At the r2SCAN+rVV10 level, Hg2Zn2(SO4)3 in C2/c shows a density of 5.46 g/cm³, an energy above competing phases of 33 meV/atom and a cohesive energy of 3.93 eV/atom. According to r2SCAN, tetragonal ErNbO4 in I41/amd has a density of 6.31 g/cm³ and an energy above competing phases of 131 meV/atom.